| Compound | Symmetry | System | Method | Remark | Conduction-band effective mass [m_e] |
|---|---|---|---|---|---|
| CB₄Cl₆O | R3m, rhombohedral | +4.5% shear deformation between [112̄0] and [0001] | GLLB-SC | doubtful | 3.52 |
| PbHgZn₂Se₄ | P3m1, trigonal | - | vdW-DF-cx | doubtful | 0.62 |